| Compound | Space group | System | Theory | Remark | Result |
|---|---|---|---|---|---|
| Ga5N2As3 | I-4m2 | - | PET-MAD-S 1.6 (machine-learned potential) | - | mean atomic volume 17.6 A^3/atom |
| ZrHf3O8 | Immm, no. 71 | - | B3LYP | - | calculated energy gap 5.73 eV |
| SiGe | P3m1, no. 156 | +1.6% biaxial strain in the (0001) plane | PET-OMAD-S (machine-learned potential) | - | energy difference ΔE with respect to the unstrained lattice 5.804 meV per atom; mean in-plane stress σ∥ (positive = tensile) 2.663 GPa |
| Sn5C3 | P-43m, no. 215 | - | r²SCAN | doubtful: it includes the strain energy of another functional's geometry | E_f 0.94 eV per atom |